Q: What does hybrid DFT (HSE06) give for Cu3AlGa2Te6 (Cm) (Cm order with 33% unlike pairs) (remark: doubtful: it includes the strain energy of another functional's geometry)?
A: The energy relative to the P31m order is 15.05 meV/atom.